DFT results

crystal & system & functional & remark & result \\
\hline
Pt in place of one Si atom 2.5 Å below the Ni/Si-terminated NiSi(111) surface & axes b < a < c & BEEF-vdW on rescaled rev-vdW-DF2 geometries & the same calculation in rev-vdW-DF2 missed its lab check on pure metals & substitution energy of Pt for Si relative to bulk Pt and bulk Si 0.89 eV; energy change on moving the impurity to this site from an equivalent site 4.9 Å below the surface -0.33 eV \\
Si-terminated (112) slab of tetragonal MoSi2 with Ga substituted at one Si site 0.5 Å below the surface & - & rev-vdW-DF2 & this method missed its lab check on pure metals & ΔE_sub (Ga from GaH3(g) − 3/2 H2(g), Si to Si(s)) -1.48 eV; energy change on moving the impurity to this site from an equivalent site 4.4 Å below the surface -0.60 eV \\
stepped Rh(211) with one Rh atom at a depth of 0.7 Å replaced by I & I moves off-site on relaxation & RPBE on rescaled rev-vdW-DF2 geometries & the same calculation in rev-vdW-DF2 missed its lab check on pure metals; metastable, as the impurity lies lower away from the site & energy to replace one rhodium atom with iodine, referred to gaseous HI less half a molecule of H2 and to solid rhodium -0.66 eV; energy change on moving the impurity to this site from an equivalent site 4.5 Å below the surface -3.58 eV \\
Pt in place of one Si atom in the top plane of the Si/Ti-terminated C54-TiSi2(131) surface & axes a < b < c & rev-vdW-DF2 & this method missed its lab check on pure metals & substitution energy of Pt for Si relative to bulk Pt and bulk Si 0.03 eV; energy change on moving the impurity to this site from an equivalent site 4.6 Å below the surface -0.71 eV \\
Ag on Ta's site in amorphous TaC & mean over sites & RPBE on r²SCAN geometries & not checked against measurements; a learned potential made the glass & formation energy of the substitutional atom, bulk Ag and Ta references 3.23 eV \\
N-doped Ir(100) (one substitutional dopant, site 3.8 Å below the surface) & N moves off-site on relaxation & RPBE on rescaled rev-vdW-DF2 geometries & the same calculation in rev-vdW-DF2 missed its lab check on pure metals; the real surface reconstructs, unlike this one & ΔE_sub (N from NH3(g) − 3/2 H2(g), Ir to Ir(s)) 4.93 eV \\
RhAl(110) slab with one Ni atom substituted at the Rh site 0.2 Å below its Al/Rh-terminated surface & - & BEEF-vdW on rescaled rev-vdW-DF2 geometries & the same calculation in rev-vdW-DF2 missed its lab check on pure metals & substitutional incorporation energy of Ni from its ferromagnetic elemental solid, with the displaced Rh placed in solid Rh 0.81 eV; energy change on moving the impurity to this site from an equivalent site 4.3 Å below the surface -0.29 eV \\
Pt in place of one Ru atom 2.1 Å below the Ru(0001) surface & - & r²SCAN+rVV10 on rescaled rev-vdW-DF2 geometries & the same calculation in rev-vdW-DF2 missed its lab check on pure metals & substitution energy of Pt for Ru relative to bulk Pt and bulk Ru 0.29 eV; energy change on moving the impurity to this site from an equivalent site 4.2 Å below the surface 0.38 eV \\
IrAl(110) slab with one Cu atom substituted at the Ir site 0.3 Å below its Al/Ir-terminated surface & - & rev-vdW-DF2 & this method missed its lab check on pure metals & substitution energy of Cu for Ir relative to bulk Cu and bulk Ir 0.69 eV; energy change on moving the impurity to this site from an equivalent site 4.4 Å below the surface -0.80 eV \\
one Hf atom filling a single Si vacancy in the top atomic layer of the Si-terminated (10-12) facet of TaSi2 & - & rev-vdW-DF2 & this method missed its lab check on pure metals & substitution energy of Hf for Si relative to bulk Hf and bulk Si 1.17 eV; energy change on moving the impurity to this site from an equivalent site 4.2 Å below the surface -0.35 eV \\
one Cl atom filling a single Si vacancy in the top atomic layer of the Si-terminated (011) facet of IrSi & lattice constants ordered b < a < c, chlorine displaced from the site upon relaxation & r²SCAN+rVV10 on rescaled rev-vdW-DF2 geometries & the same calculation in rev-vdW-DF2 missed its lab check on pure metals & energy to replace one silicon atom with chlorine, referred to gaseous HCl less half a molecule of H2 and to solid silicon 1.29 eV \\
B-substituted RuAl(110) (one Al replaced in the terminating Al/Ru plane) & - & r²SCAN+rVV10 on rescaled rev-vdW-DF2 geometries & the same calculation in rev-vdW-DF2 missed its lab check on pure metals; the slab may have a lower magnetic state & ΔE_sub (B from BH3(g) − 3/2 H2(g), Al to Al(s)) 0.51 eV; energy change on moving the impurity to this site from an equivalent site 4.2 Å below the surface -0.65 eV \\
Ti replacing one Rh atom at a depth of 0.5 Å in Si-terminated RhSi(011) (MnP structure) & b < a < c setting & rev-vdW-DF2 & this method missed its lab check on pure metals & substitution energy of Ti for Rh relative to bulk Ti and bulk Rh 0.99 eV; energy change on moving the impurity to this site from an equivalent site 3.3 Å below the surface 0.19 eV \\
one Ti atom filling a single Co vacancy 0.9 Å beneath the Co/Si-terminated (100) facet of CoSi & - & RPBE on rescaled rev-vdW-DF2 geometries & the same calculation in rev-vdW-DF2 missed its lab check on pure metals; the clean slab may be magnetic & energy to replace one cobalt atom with titanium, using solid titanium and ferromagnetic solid cobalt as reservoirs 0.13 eV \\
CoAl(110) slab with one Pt atom substituted at the Co site 0.2 Å below its Al/Co-terminated surface & - & rev-vdW-DF2 & this method missed its lab check on pure metals & energy to replace one cobalt atom with platinum, using solid platinum and ferromagnetic solid cobalt as reservoirs -1.59 eV; energy change on moving the impurity to this site from an equivalent site 4.1 Å below the surface -1.04 eV \\
Hf_Si in NbSi2(10-12) (Si termination, depth 4.1 Å) & - & r²SCAN+rVV10 on rescaled rev-vdW-DF2 geometries & the same calculation in rev-vdW-DF2 missed its lab check on pure metals & substitution energy of Hf for Si relative to bulk Hf and bulk Si 1.48 eV \\
P_Al in Al3Ta(110) (Al termination, depth 4.0 Å) & - & BEEF-vdW on rescaled rev-vdW-DF2 geometries & the same calculation in rev-vdW-DF2 missed its lab check on pure metals & ΔE_sub (P from PH3(g) − 3/2 H2(g), Al to Al(s)) 0.38 eV \\
substitutional aluminum on an tungsten site in a-W4N & averaged over sites & r2SCAN & not checked against measurements; a learned potential made the glass & formation energy of the substitutional atom, bulk Al and W references -0.50 eV \\
W-doped Mo(111) (one substitutional dopant, site 5.2 Å below the surface) & - & BEEF-vdW on rescaled rev-vdW-DF2 geometries & the same calculation in rev-vdW-DF2 missed its lab check on pure metals & substitution energy of W for Mo relative to bulk W and bulk Mo 0.02 eV \\
W_Si in CoSi2(111) (Si termination, depth 1.5 Å) & - & r²SCAN+rVV10 on rescaled rev-vdW-DF2 geometries & the same calculation in rev-vdW-DF2 missed its lab check on pure metals; the thin clean slab is slightly more stable with its upper planes slid & substitution energy of W for Si relative to bulk W and bulk Si 1.11 eV; energy change on moving the impurity to this site from an equivalent site 6.1 Å below the surface 0.14 eV \\
substitutional iridium on an tungsten site in a-W50Si20N30 & averaged over sites & RPBE on r²SCAN geometries & not checked against measurements; a learned potential made the glass; the glass settled further at some sites & formation energy of the substitutional atom, bulk Ir and W references 0.50 eV \\
W-doped Pd(100) (one substitutional dopant, site 1.9 Å below the surface) & - & RPBE on rescaled rev-vdW-DF2 geometries & the same calculation in rev-vdW-DF2 missed its lab check on pure metals & substitution energy of W for Pd relative to bulk W and bulk Pd -1.48 eV; energy change on moving the impurity to this site from an equivalent site 3.9 Å below the surface -0.15 eV \\
Li on Ti's site in amorphous TiN & mean over sites & PBEsol on r²SCAN geometries & not checked against measurements; a learned potential made the glass & formation energy of the substitutional atom, bulk Li and Ti references 1.51 eV \\
F in place of one Sc atom 2.6 Å below the Al/Sc-terminated Al3Sc(111) surface & F relaxes off the site & rev-vdW-DF2 & this method missed its lab check on pure metals & energy to replace one scandium atom with fluorine, referred to gaseous HF less half a molecule of H2 and to solid scandium 1.78 eV; energy change on moving the impurity to this site from an equivalent site 4.9 Å below the surface -0.49 eV \\
Zn in place of one Ta atom in the top plane of the Ta(110) surface & - & r²SCAN+rVV10 on rescaled rev-vdW-DF2 geometries & the same calculation in rev-vdW-DF2 missed its lab check on pure metals & substitution energy of Zn for Ta relative to bulk Zn and bulk Ta -0.34 eV; energy change on moving the impurity to this site from an equivalent site 4.6 Å below the surface -0.69 eV \\
O in place of one Ti atom 2.2 Å below the TiN(100) surface & O moves off-site on relaxation & BEEF-vdW on rescaled rev-vdW-DF2 geometries & the same calculation in rev-vdW-DF2 missed its lab check on pure metals; run without spin, though it may be magnetic & incorporation energy of O in place of Ti (vs. gaseous H2O less H2 for O, crystalline Ti for the removed atom) 5.01 eV \\
Ga in place of one Al atom in the top plane of the Al/Ni-terminated NiAl(110) surface & - & rev-vdW-DF2 & this method missed its lab check on pure metals & ΔE_sub (Ga from GaH3(g) − 3/2 H2(g), Al to Al(s)) -1.29 eV; energy change on moving the impurity to this site from an equivalent site 4.2 Å below the surface -0.38 eV \\
Al_Si in Mo3Si(110) (Si termination, depth 3.2 Å) & - & rev-vdW-DF2 & this method missed its lab check on pure metals & substitution energy of Al for Si relative to bulk Al and bulk Si 0.24 eV \\